Computed values

At the ωB97X-D3(BJ) level, the complex of MoH(O)Cl2 with AlH2Cl formed when MoOCl3 and AlH3 exchange ligands in the gas phase (2S+1 = 2) shows a length of the Mo–Cl bond that is cleaved in the reaction of 4.30 Å, a Mo-Cl MBO (bond broken on reaction) of 0.00, a length of the Al–H bond that is cleaved in the reaction of 3.62 Å, an Al-H MBO (bond broken on reaction) of 0.00, a Mo-H internuclear distance for the bond formed in going from reactants to products of 1.68 Å and a Mayer bond order for the molybdenum–hydrogen bond established in the course of the reaction of 0.94. At the ωB97X-D3(BJ) level, the MoOCl3···CH3 pre-reaction complex for gas-phase abstraction leading to MoOCl2 + CH3Cl (triplet state) shows a length of the Mo–Cl bond that is cleaved in the reaction of 2.27 Å, a Mo-Cl MBO (bond broken on reaction) of 1.02, a C-Cl internuclear distance for the bond formed in going from reactants to products of 3.17 Å and a Mayer bond order for the carbon–chlorine bond established in the course of the reaction of 0.00. According to ωB97X-D3(BJ), the reactant complex of the gas-phase reaction MoOCl4 + Si(OH)2(OSiH3)2 → MoO(OSi(OH)(OSiH3)2)Cl3 + HCl (singlet; second reactant: a molecular model of a geminal silanol; surface modeled: silica) has a length of the Mo–Cl bond that is cleaved in the reaction of 2.30 Å, a Mo-Cl MBO (bond broken on reaction) of 1.05, a length of the H–O bond that is cleaved in the reaction of 0.97 Å, a H-O MBO (bond broken on reaction) of 0.90, a Mo-O internuclear distance for the bond formed in going from reactants to products of 2.40 Å and a Mayer bond order for the molybdenum–oxygen bond established in the course of the reaction of 0.21. At the ωB97X-D3(BJ) level, the MoCl5 + SiH(NH2)3 → MoHCl4 + SiCl(NH2)3 transition state (gas phase) (doublet path; second reactant: a molecular model of a hydride on nitride; surface modeled: silicon nitride) shows a bond-breaking Mo···Cl distance of 2.47 Å, a Mayer bond order for the Mo-Cl bond being cleaved of 0.69, a bond-breaking Si···H distance of 1.69 Å, a Mayer bond order for the Si-H bond being cleaved of 0.31, a r(Mo–H) for the bond being formed of 1.73 Å and a Mayer bond order of the forming Mo-H bond of 0.56. According to ωB97X-D3(BJ), the transition state of the gas-phase reaction MoOCl4 + SiF(OH)(OSiH3)2 → MoO(OSiF(OSiH3)2)Cl3 + HCl (singlet path; second reactant: a molecular model of a silanol beside a fluoride; surface modeled: silica) has a bond-breaking Mo···Cl distance of 2.74 Å, a Mayer bond order for the Mo-Cl bond being cleaved of 0.54, a bond-breaking H···O distance of 1.22 Å, a Mayer bond order for the H-O bond being cleaved of 0.37, a r(Mo–O) for the bond being formed of 2.03 Å and a Mayer bond order of the forming Mo-O bond of 0.57. According to ωB97X-D3(BJ), the vapor-phase conversion of MoOCl4 and Zn(C2H5)2 into MoO(C2H5)Cl3 and Zn(C2H5)Cl by exchange of ligands has a r(Mo–Cl) of the reacting bond in the first reactant of 2.27 Å, a Mo–Cl Mayer bond order in the first reactant (reacting bond) of 1.09, a Hirshfeld partial charge on the Mo atom of the first reactant of 0.82 e, a Zn–C interatomic distance for the bond undergoing reaction in the second reactant of 1.96 Å, a Mayer bond order of the second reactant's reacting zinc–carbon bond of 0.97 and a Hirshfeld charge on Zn in the second reactant of 0.48 e. At the ωB97X-V level, the transition state of the gas-phase reaction MoOCl4 + SiH(OSiH3)3 → MoO(Si(OSiH3)3)Cl3 + HCl (singlet path; second reactant: a molecular model of a hydride; surface modeled: silica) shows a bond-breaking Mo···Cl distance of 2.75 Å, a Mayer bond order for the Mo-Cl bond being cleaved of 0.53, a bond-breaking H···Si distance of 1.77 Å, a Mayer bond order for the H-Si bond being cleaved of 0.24, a r(Mo–Si) for the bond being formed of 2.89 Å and a Mayer bond order of the forming Mo-Si bond of 0.53. At the ωB97X-D3(BJ) level, the transition state for the gas-phase ligand-exchange reaction MoO2Cl2 + Al(CH3)3 → MoO2(CH3)Cl + Al(CH3)2Cl (on the singlet surface) shows a bond-breaking Mo···Cl distance of 2.23 Å, a Mayer bond order for the Mo-Cl bond being cleaved of 1.08, a bond-breaking Al···C distance of 2.00 Å, a Mayer bond order for the Al-C bond being cleaved of 0.92, a r(Mo–C) for the bond being formed of 3.15 Å and a Mayer bond order of the forming Mo-C bond of 0.16. According to ωB97X-D3(BJ), gaseous MoCl(PMe3) (name: chloro(trimethylphosphine)molybdenum) has a r(Mo-Cl) of 2.351 Å, a r(Mo-P) of 2.497 Å and a bond angle ∠(Cl–Mo–P) of 180 degrees. According to ωB97X-D3(BJ), the activated complex of the insertion MoOCl3(g) + SiCl2(g) → MoO(SiCl3)Cl2(g) (doublet path, step 2 of 2) has a length of the Mo–Cl bond that is cleaved in the reaction of 2.80 Å, a Mo-Cl MBO (bond broken on reaction) of 0.34, a Mo-Si internuclear distance for the bond formed in going from reactants to products of 2.45 Å, a Mayer bond order for the molybdenum–silicon bond established in the course of the reaction of 0.94, a Si-Cl internuclear distance for the bond formed in going from reactants to products of 2.10 Å and a Mayer bond order for the silicon–chlorine bond established in the course of the reaction of 0.98. According to ωB97X-D3(BJ), gaseous MoCl2(CO)2 (name: dicarbonyldichloromolybdenum) has a r(Mo-Cl) (center to ligand) of 2.280 Å, a r(Mo-C) (center to ligand) of 1.958 Å, an angle between two Mo–C bonds of 87 degrees, a bond angle ∠(C–Mo–Cl) of 105 degrees and an angle between two Mo–Cl bonds of 138 degrees. According to ωB97X-D3(BJ), the gas-phase reaction MoCl5 + cyclo[OSiH2OSiH2OSiH2] → Mo(OSiH2OSiH2OSiH2Cl)Cl4 (second reactant: a molecular model of a siloxane ring of three Si; surface modeled: silica) (remark: the new group bends back onto the metal, which a surface may not allow; the bond is only partly broken in the product) has a product Mo-Cl distance for the bond that was broken of 2.76 Å, a Mayer bond order between the formerly bonded Mo and Cl atoms in the product of 0.37, a Mo–O internuclear separation for the product's new bond of 1.80 Å, a BO_Mayer(Mo–O) of the new bond in the product of 1.09, a Si–Cl internuclear separation for the product's new bond of 2.10 Å and a BO_Mayer(Si–Cl) of the new bond in the product of 0.95. At the ωB97X-D3(BJ) level, the vapor-phase conversion of MoO2Cl2 and AlH(CH3)2 into MoH(O)2Cl and Al(CH3)2Cl by exchange of ligands shows a r(Mo–Cl) of the reacting bond in the first reactant of 2.24 Å, a Mo–Cl Mayer bond order in the first reactant (reacting bond) of 1.00, a Hirshfeld partial charge on the Mo atom of the first reactant of 0.89 e, an Al–H interatomic distance for the bond undergoing reaction in the second reactant of 1.59 Å, a Mayer bond order of the second reactant's reacting aluminum–hydrogen bond of 0.94 and a Hirshfeld charge on Al in the second reactant of 0.55 e. According to ωB97X-D3(BJ), the gas-phase silylation reaction MoCl5 + SiHCl3 → Mo(SiCl3)Cl4 + HCl has a r(Mo–Cl) of the reacting bond in the first reactant of 2.28 Å, a Mo–Cl Mayer bond order in the first reactant (reacting bond) of 1.13, a Hirshfeld partial charge on the Mo atom of the first reactant of 0.65 e, a H–Si interatomic distance for the bond undergoing reaction in the second reactant of 1.47 Å and a Mayer bond order of the second reactant's reacting hydrogen–silicon bond of 0.94. According to ωB97X-D3(BJ), the MoCl5 + Si(CH3)(OSiH3)3 → Mo(CH3)Cl4 + SiCl(OSiH3)3 transition state (gas phase) (doublet path; second reactant: a molecular model of a methyl; surface modeled: a low-k organosilicate) has a bond-breaking Mo···Cl distance of 2.52 Å, a Mayer bond order for the Mo-Cl bond being cleaved of 0.59, a bond-breaking Si···C distance of 2.24 Å, a Mayer bond order for the Si-C bond being cleaved of 0.39, a r(Mo–C) for the bond being formed of 2.19 Å and a Mayer bond order of the forming Mo-C bond of 0.88. At the ωB97X-D3(BJ) level, gaseous MoCl(NH2)⁺ (quartet, cation of: amidochloromolybdenum) shows a r(Mo-Cl) of 2.189 Å, a r(Mo-N) of 1.850 Å and a bond angle ∠(Cl–Mo–N) of 119 degrees. At the ωB97X-D3(BJ) level, the protonolysis reaction MoOCl4(g) + HCOOH(g) → MoO(HCOO)Cl3(g) + HCl(g) shows a r(Mo–Cl) of the reacting bond in the first reactant of 2.27 Å, a Mo–Cl Mayer bond order in the first reactant (reacting bond) of 1.09, a Hirshfeld partial charge on the Mo atom of the first reactant of 0.82 e, a H–O interatomic distance for the bond undergoing reaction in the second reactant of 0.97 Å and a Mayer bond order of the second reactant's reacting hydrogen–oxygen bond of 0.95. At the ωB97X-D3(BJ) level, the complex of MoH(O)Cl3 with Al(CH3)2Cl formed when MoOCl4 and AlH(CH3)2 exchange ligands in the gas phase (2S+1 = 1) shows a length of the Mo–Cl bond that is cleaved in the reaction of 2.70 Å, a Mo-Cl MBO (bond broken on reaction) of 0.47, a length of the Al–H bond that is cleaved in the reaction of 3.25 Å, an Al-H MBO (bond broken on reaction) of 0.00, a Mo-H internuclear distance for the bond formed in going from reactants to products of 1.66 Å and a Mayer bond order for the molybdenum–hydrogen bond established in the course of the reaction of 0.91. According to ωB97X-V, the transition state of the gas-phase ligand exchange MoCl4 + SiH2Cl2 → MoHCl3 + SiHCl3 (triplet path) has a bond-breaking Mo···Cl distance of 2.51 Å, a Mayer bond order for the Mo-Cl bond being cleaved of 0.56, a bond-breaking Si···H distance of 1.59 Å, a Mayer bond order for the Si-H bond being cleaved of 0.57, a r(Mo–H) for the bond being formed of 1.87 Å and a Mayer bond order of the forming Mo-H bond of 0.35. According to ωB97X-D3(BJ), gaseous MoCl2(NH2) (name: amidodichloromolybdenum) has a r(Mo-Cl) (center to ligand) of 2.272 Å, a r(Mo-N) of 1.897 Å, an angle between two Mo–Cl bonds of 125 degrees and a bond angle ∠(Cl–Mo–N) of 118 degrees. At the ωB97X-D3(BJ) level, the gas-phase silylation reaction MoO2Cl2 + Si2H6 → MoO2(SiH3)Cl + SiH3Cl shows a r(Mo–Cl) of the reacting bond in the first reactant of 2.24 Å, a Mo–Cl Mayer bond order in the first reactant (reacting bond) of 1.00, a Hirshfeld partial charge on the Mo atom of the first reactant of 0.89 e, a second-reactant Si-Si bond length for the bond that reacts of 2.33 Å, a Mayer bond index of the reacting Si–Si bond of the second reactant of 0.95 and a q_Hirshfeld(Si) at the reaction site in reactant 2 of 0.2 e. At the ωB97X-D3(BJ) level, an intermediate of the gas-phase ligand exchange MoCl4 + BH3 → MoHCl3 + BH2Cl (triplet, with both the old and the new bonds) shows a length of the Mo–Cl bond that is cleaved in the reaction of 2.57 Å, a Mo-Cl MBO (bond broken on reaction) of 0.40, a length of the B–H bond that is cleaved in the reaction of 1.27 Å, a B-H MBO (bond broken on reaction) of 0.68, a Mo-H internuclear distance for the bond formed in going from reactants to products of 1.95 Å and a Mayer bond order for the molybdenum–hydrogen bond established in the course of the reaction of 0.27. According to ωB97X-D3(BJ), the reactant complex (RC) for MoOCl4 + B(OH)(OSiH3)2 → MoO(OB(OSiH3)2)Cl3 + HCl in the gas phase (singlet; second reactant: a molecular model of boron's hydroxyl; surface modeled: silica) has a length of the Mo–Cl bond that is cleaved in the reaction of 2.30 Å, a Mo-Cl MBO (bond broken on reaction) of 1.08, a length of the H–O bond that is cleaved in the reaction of 0.97 Å, a H-O MBO (bond broken on reaction) of 0.87, a Mo-O internuclear distance for the bond formed in going from reactants to products of 2.44 Å and a Mayer bond order for the molybdenum–oxygen bond established in the course of the reaction of 0.15. According to ωB97X-D3(BJ), gaseous MoCl(CO) (name: carbonylchloromolybdenum) has a r(Mo-Cl) of 2.316 Å, a r(Mo-C) of 2.103 Å and a bond angle ∠(C–Mo–Cl) of 180 degrees.